Simulation summary

Calculations on thermal ALD of NbSi2 on Si-terminated NbSi2(10-12) from NbI5, then SiH2Cl2 (doses: 10 Pa for 2 s then 100 Pa for 10 s, with 5 s purges) with a mean-field microkinetic model on rev-vdW-DF2 (worse than guessing on published processes) (remark: this model missed its lab check; saturation is unsure, as dense layers rebuild the surface; etching; that may be false, as this functional puts deposition too far uphill; the amount may depend on the film's assumed reach) yield a net Nb GPC at 200 °C of -0.66 atoms/nm², a net Si GPC at 200 °C of -1.3 atoms/nm², a net Nb GPC at 300 °C of -5.0 atoms/nm², a net Si GPC at 300 °C of -10 atoms/nm², a net Nb GPC at 400 °C of -5.0 atoms/nm² and a net Si GPC at 400 °C of -10 atoms/nm².